SnGa2Te (I-42d, tetragonal) was studied in PET-OMat-S (machine-learned potential), where its formation energy from the elements equals -0.16 eV atom⁻¹.